Within a mean-field microkinetic model on RPBE//rev-vdW-DF2 (worse than guessing on published processes), [RuCl2(CO)3]2 + Zn(C2H5)2 thermal ALD of Ru on an Ru(0001) substrate (doses: 10 Pa for 2 s then 100 Pa for 10 s, with 5 s purges) (remark: this model missed its lab check; the model has no sink for the precursor's carbon, so any that stays limits growth; unlimited, CVD-like growth from an endless supply of gas, with solid C favoured) is found to have a net Ru GPC at 400 °C of 2.0 atoms/nm².